{"formula": "ordered Hg0.5Cd0.5I2", "sg": "No. 82", "case": "wavelength: 1550", "xc": "at 1550 nm, r2SCAN carried to HSE06's gap by Miller's rule", "maximum phase-matched effective nonlinear coefficient at 1550 nm [pm/V]": 0.00, "d_eff²/n³ for phase-matched SHG at 1550 nm [pm²/V²]": 0.00, "orientationally averaged second-order non-linear coefficient d for a 1550 nm pump [pm/V]": 16.38, "d_max at 1550 nm for E(2ω) ∥ E(ω) [pm/V]": 22.37}